Computed values

Formula, Symmetry, System, Functional, Remark, Result
FeRh₅Ga₄(110) surface, "P4/mmm, #123", t_film = 6.3 Å, BEEF-vdW, -, N(E) within ~0.2 eV of E_F 0.567 states/eV per atom; near-E_F spin polarization -20.56 %; largest on-site spin moment 3.220 μB
SrPtZn, "P6̄2m, #189", -, hybrid DFT (HSE06), -, N(E) within ~0.2 eV of E_F 0.233 states/eV per atom
AgCu(001) surface, "P2₁/m, #11", t_film = 6.0 Å, GAM, -, N(E) within ~0.2 eV of E_F 0.258 states/eV per atom
HfPd2Au6, -, "(100) film, about 12 Å thick (on the ordered crystal's own axes)", DFT (PBEsol), -, N(E) within ~0.2 eV of E_F 0.446 states/eV per atom
Hf₂AlB₆(101̄0) surface, "P6/mmm, #191", t_film = 13.9 Å, DFT (PBEsol), -, N(E) within ~0.2 eV of E_F 0.291 states/eV per atom
Ir₃Ni₇(100) surface, "C2/m, #12", t_film = 12.6 Å, DFT (r2SCAN), -, N(E) within ~0.2 eV of E_F 1.630 states/eV per atom
CaVO₃, -, "(100)-oriented film, t ≈ 8 Å, outermost O atoms replaced with Se", DFT (r2SCAN), doubtful, N(E) within ~0.2 eV of E_F 0.175 states/eV per atom; near-E_F spin polarization 99.91 %
Pt₄CuSn(100) surface, "C2/m, #12", t_film = 8.8 Å, DFT (r2SCAN), -, N(E) within ~0.2 eV of E_F 0.647 states/eV per atom
Sc₅Ag₄Al, "P4/mmm, #123", -, DFT (r2SCAN), -, N(E) within ~0.2 eV of E_F 0.654 states/eV per atom
Nb₃WMo₂(001) surface, "Imma, #74", t_film = 13.6 Å, DFT (PBEsol), -, N(E) within ~0.2 eV of E_F 0.850 states/eV per atom
Hf₃ZrBi₂P₂(112̄0) surface, "P3m1, #156", t_film = 9.5 Å, HSEsol, -, N(E) within ~0.2 eV of E_F 0.335 states/eV per atom
La3RhAl3Sn2, P-62m, "(10-10) surface, 6.4 Å film", rev-vdW-DF2, -, N(E) within ~0.2 eV of E_F 0.854 states/eV per atom
CrRh2, -, "(010) film, about 14 Å thick ({10-10} on the underlying hexagonal axes), with Ni for the outermost Rh", BLYP, -, N(E) within ~0.2 eV of E_F 1.255 states/eV per atom; near-E_F spin polarization -1.25 %
Ta₅Mo₄Pt, "P4/mmm, #123", -, vdW-DF3-opt2, -, N(E) within ~0.2 eV of E_F 0.776 states/eV per atom
WMo, -, "(100)-oriented film, thickness: approx. 8 Å", DFT (r2SCAN), -, N(E) within ~0.2 eV of E_F 0.980 states/eV per atom
Nb₂Te, "P4/nmm, #129", -, r2SCAN+D3(BJ), -, N(E) within ~0.2 eV of E_F 0.683 states/eV per atom
Mo₂AsS₂(010) surface, "P2₁/m, #11", t_film = 7.9 Å, hybrid DFT (HSE06), -, N(E) within ~0.2 eV of E_F 0.225 states/eV per atom
Ge₃C(112̄0) surface, "R3̄m, #166", t_film = 5.4 Å, DFT (PBEsol), -, N(E) within ~0.2 eV of E_F 0.125 states/eV per atom
Pd₃AuSn₂Sb₆(0001) surface, "R3̄, #148", t_film = 7.5 Å, DFT (r2SCAN), -, N(E) within ~0.2 eV of E_F 0.476 states/eV per atom
MoRuGe₄(010) surface, "P2₁/m, #11", t_film = 3.5 Å, vdW-DF-C09, -, N(E) within ~0.2 eV of E_F 0.912 states/eV per atom
RuIr₂Co(100) surface, "I4/mmm, #139", t_film = 5.6 Å, DFT (PBEsol), doubtful, N(E) within ~0.2 eV of E_F 1.566 states/eV per atom
SmTiGe(100) surface, "I4/mmm, #139", t_film = 6.0 Å, DFT (PBEsol), -, N(E) within ~0.2 eV of E_F 3.735 states/eV per atom; near-E_F spin polarization 76.57 %; largest on-site spin moment 5.827 μB
Zr₂TiCu, -, "(110)-oriented film, t ≈ 11 Å, outermost Cu atoms replaced with Au", optB88-vdW, -, N(E) within ~0.2 eV of E_F 1.120 states/eV per atom
Nb4NiInC2, P-6m2, "(11-20) surface, 7.8 Å film", BLYP, -, N(E) within ~0.2 eV of E_F 0.579 states/eV per atom
CaRh2GaSi, P4/nmm, -, SOGGA, -, N(E) within ~0.2 eV of E_F 0.355 states/eV per atom
Sc₃ZnAl₃Si₂(101̄0) surface, "P6̄2m, #189", t_film = 5.8 Å, hybrid DFT (HSE06), -, N(E) within ~0.2 eV of E_F 0.288 states/eV per atom
Y3Sc7, C2/m, "(010) surface, 4.7 Å film", hybrid DFT (HSE06), -, N(E) within ~0.2 eV of E_F 1.314 states/eV per atom
Sc₄RhPt₂Zn(101̄0) surface, "R3̄m, #166", t_film = 5.3 Å, DFT (r2SCAN), -, N(E) within ~0.2 eV of E_F 0.767 states/eV per atom
ZrNbNiP(010) surface, "P2₁/m, #11", t_film = 7.1 Å, DFT (LDA), -, N(E) within ~0.2 eV of E_F 1.020 states/eV per atom
RuPt₄Pd(110) surface, "P4/mmm, #123", t_film = 3.9 Å, DFT (PBEsol), doubtful, N(E) within ~0.2 eV of E_F 1.433 states/eV per atom
Ti₃Ir(010) surface, "Immm, #71", t_film = 6.6 Å, DFT (PBEsol), -, N(E) within ~0.2 eV of E_F 1.472 states/eV per atom
Sc₂Au₂Zn₃(100) surface, "C2/m, #12", t_film = 8.8 Å, DFT (r2SCAN), -, N(E) within ~0.2 eV of E_F 0.683 states/eV per atom